ScMnFe4 (F-43m) was studied in PBEsol, where its bulk modulus equals 174 GPa.
Within PBEsol, a (110) slab of Pt3AgGa2 (P4/mmm, tetragonal) (film thickness 6.1 Å) is found to have a surface energy of 1.3 J/m2.
Within PBEsol, the (100) surface of Pb2CdSeTe2 (Imm2) (8.7 Å film) is found to have an ionization energy of 4.6 eV.
A slab cut parallel to the (10-10) plane of Au5Al (~13 Å slab cut parallel to {11-20} of the hexagonal parent structure, with Hg occupying the outermost Au sites) was studied in HISS, where its density of states within about 0.2 eV of the Fermi level equals 0.268 states/eV per atom.